- bilayer of PtSSe (S-Pt-Se from the bottom) in AbC BcA stacking, sites lettered from the bottom, anions in capitals: optB86b-vdW (remark: not checked against measurements) valence band maximum relative to the vacuum above -5.132 eV, conduction band minimum relative to the vacuum above -4.307 eV
- GaN(10-10) terminated by one NH2 per top Ga and one H per top N, after NH2→Br substitution of 1.0 per nm², reaction NH2(surface) + HBr(g) → Br(surface) + NH3(g), 0.99 nm² cell: r²SCAN+rVV10 (remark: not checked against measurements) mean reaction energy (from zero up to this coverage) -1.22 eV
- 2H-MoTe2 (P63/mmc) substitutionally doped with vanadium to 4.1×10²⁰ cm⁻³ (3.12% of the molybdenum sites), bulk layered crystal, periodic array of neutral dopants, at the undoped r2SCAN+rVV10 lattice, no spin-orbit coupling: r²SCAN on r²SCAN+rVV10 geometries (remark: not checked against measurements) dopant scattering potential for holes (rms matrix element times cell volume, between states 0.89 Å⁻¹ apart and 0.13 eV from the band edge) 60 eV Å³
- ScN [Fm-3m], in shear on (111) along [11-2], other stresses relaxed: r²SCAN (remark: past the first instability in r2SCAN) true shear stress (at 10.5% shear strain) 17.1 GPa, true shear stress (at 14% shear strain) 22.4 GPa, true shear stress (at 17.5% shear strain) 27.1 GPa, true shear stress (at 21% shear strain) 31.3 GPa, true shear stress (at 24.5% shear strain) 34.7 GPa, true shear stress (at 28% shear strain) 37.7 GPa
- bare TiN(100) surface, surface Ti atom (bonded to 5 N, and to Si of the adsorbate; 0.1 Å below the adsorbate-free surface's top heavy atom) beside reacted SiBr4 (split into Br3Si (on Ti) and Br (on Ti)), coverage 0.86 per nm²: PBEsol ΔSCF on r²SCAN+rVV10 geometries (remark: its lab check passed, but had no case like this; its calibration, in a metal, may not carry over; other products may be lower) core-level Ti 2p3/2 binding energy (from the Fermi level, calibrated to one measured line) 454.76 eV
- diamond (C), V_C-Be_C pair, charge -3, spin 1/2, about Cs symmetry, nucleus: C with 4 C at 1.54 to 1.56 Å, 2.48 Å from the atom with the most spin, mean of 2 alike: PBEsol on HSE06 geometries (remark: not a gapped ground state in this method) isotropic ¹³C hyperfine coupling a 15.0 MHz, axial ¹³C hyperfine coupling b (A∥ = a + 2b) 1.92 MHz, net spin on the atom (in its Voronoi cell) 0.015 electrons
- cleavage of the In–N bond by aqueous F⁻ in the In(NH2)2(NH3)-NHIn(NH2)2(NH3) cluster model of InN, 3 further explicit waters, etchant at 1 mol/L, a path on which the metal first binds the new group: ωB97M-V/C-PCM//B3LYP-D4 (remark: this method missed its lab check; the metal has fewer neighbors than in many solids, so may react far more easily than its film; the metal may hold too few waters; ωB97M-V's barriers on metals are below measured ones; forms with a further bridge, which can be much lower, were left out) Gibbs energy barrier at 25 °C (largest rise from the reactants or any minimum reached first) 51.2 kJ/mol, log10 of the Eyring rate per bond in s⁻¹ (25 °C, 1 mol/L of etchant) 3.8
- a-In–Ga–Zn–O with cation ratio In:Ga:Zn = 2:3:1, O atom (bonded to 2 In and 1 Zn; 3.01 Å from the defect) at an O vacancy holding one H (charge +1; as H on metal; the missing O was bonded to 1 In, 2 Ga and 1 Zn; nearest metals Ga at 1.8 Å, Zn at 2.2 Å, In at 2.4 Å, Ga at 3.1 Å and Zn at 3.5 Å): r²SCAN (remark: not checked against measurements; a learned potential made the glass; includes a lasting rearrangement of the glass; without the cell's charged background, about 0.2 eV higher per unit of positive charge; with the core hole its sign may differ) initial-state O 1s binding-energy shift (relative to its element's mean in the defect-free film) -0.45 eV, initial-state O 1s binding-energy shift (relative to the same atom without the defect) -0.32 eV